- MgCu2SiSSe3 (space group Cm), at the lattice parameters of Cu2MnSiSSe3: PBEsol strong-absorption onset (α = 10 μm⁻¹) 2.222 eV, reflectivity at 589 nm 30.36 %, RI at 589 nm 3.415, extinction coefficient at 589 nm 0.350, RI at 193 nm 2.320, extinction coefficient at 193 nm 2.003
- BiSeBr (space group P21/m): MVS strong-absorption onset (α = 10 μm⁻¹) 3.173 eV, reflectivity at 589 nm 23.48 %, RI at 589 nm 2.881, extinction coefficient at 589 nm 0.000, RI at 193 nm 0.917, extinction coefficient at 193 nm 2.315
- chalcopyrite CuBSe2, -0.5% biaxial strain parallel to (100): HSE06 strong-absorption onset (α = 10 μm⁻¹) 3.670 eV, reflectivity at 589 nm 23.05 %, RI at 589 nm 2.847, extinction coefficient at 589 nm 0.000, RI at 193 nm 2.147, extinction coefficient at 193 nm 1.876
- SiGeO4 (space group I-4): QSGW strong-absorption onset (α = 10 μm⁻¹) 10.69 eV, reflectivity at 589 nm 3.133 %, RI at 589 nm 1.430, extinction coefficient at 589 nm 0.000, RI at 193 nm 1.490, extinction coefficient at 193 nm 0.000
- In2F3 (space group C2/m): evGW@r²SCAN strong-absorption onset (α = 10 μm⁻¹) 4.168 eV, reflectivity at 589 nm 10.24 %, RI at 589 nm 1.942, extinction coefficient at 589 nm 0.000, RI at 193 nm 1.987, extinction coefficient at 193 nm 1.550
- TiGeO4 (space group I-4m2): r2SCAN strong-absorption onset (α = 10 μm⁻¹) 3.470 eV, reflectivity at 589 nm 15.68 %, RI at 589 nm 2.311, extinction coefficient at 589 nm 0.000, RI at 193 nm 2.301, extinction coefficient at 193 nm 0.679
- TiPbLa2O6 (space group R3): r2SCAN strong-absorption onset (α = 10 μm⁻¹) 2.959 eV, reflectivity at 589 nm 18.36 %, RI at 589 nm 2.499, extinction coefficient at 589 nm 0.000, RI at 193 nm 2.237, extinction coefficient at 193 nm 1.399
- CsScSe2O8 (space group P-3m1), at the lattice parameters of ScTlSe2O8: HSE06 strong-absorption onset (α = 10 μm⁻¹) 6.671 eV, reflectivity at 589 nm 6.392 %, RI at 589 nm 1.677, extinction coefficient at 589 nm 0.000, RI at 193 nm 2.100, extinction coefficient at 193 nm 0.053